First-principles data

* Ca$_{4}$TiN$_{4}$ in #2, -2% uniaxial strain parallel to [001]: r2SCAN longest distance from Ti to its first shell of neighbours 1.968 Å, mean transverse strain 0.696 %